- I4122 CdAs2(100) on F-43m GaAs(111)A, fit 2: r2SCAN+rVV10 with HSE06 band edges VBO (CdAs2 relative to GaAs) -0.230 eV, CBO (CdAs2 relative to GaAs) -0.626 eV
- CdO(100)/MoO3(100) heterostructure: r2SCAN+rVV10 with HSE06 band edges VBO (CdO relative to MoO3) 2.02 eV, CBO (CdO relative to MoO3) -0.308 eV
- cubic CdS(100)/Cu2ZnSnSe4(100) heterostructure: r2SCAN+rVV10 with HSE06 band edges VBO (CdS relative to Cu2ZnSnSe4) -1.21 eV, CBO (CdS relative to Cu2ZnSnSe4) 0.132 eV [observed: the interface of CdS with Cu2ZnSnSe4: conduction band offset = 0.6 eV (CdS's edge is the higher, spike type, approximate, interdiffused interface, depends on CdS deposition, depth-resolved UV photoemission)]
- Ca3AsN(100)/SrTiO3(110) heterostructure: r2SCAN+rVV10 with HSE06 band edges VBO (Ca3AsN relative to SrTiO3) 3.12 eV, CBO (Ca3AsN relative to SrTiO3) 1.41 eV
- CdSnAs2(110)/InP(110) heterostructure: r2SCAN+rVV10 with HSE06 band edges VBO (CdSnAs2 relative to InP) 0.522 eV, CBO (CdSnAs2 relative to InP) -0.668 eV
- R-3c AlF3(11-20) on Fm-3m CaO(100), fit 2: r2SCAN+rVV10 with HSE06 band edges VBO (AlF3 relative to CaO) -8.70 eV, CBO (AlF3 relative to CaO) -3.27 eV
- Ba3P14(010)/Cu2CdSiS4(110) heterostructure: r2SCAN+rVV10 with HSE06 band edges VBO (Ba3P14 relative to Cu2CdSiS4) -0.224 eV, CBO (Ba3P14 relative to Cu2CdSiS4) -0.147 eV
- YF3(101)/NdNbO4(22-1) heterostructure: r2SCAN+rVV10 with HSE06 band edges (remark: 4f levels left out) VBO (YF3 relative to NdNbO4) -2.85 eV, CBO (YF3 relative to NdNbO4) 2.28 eV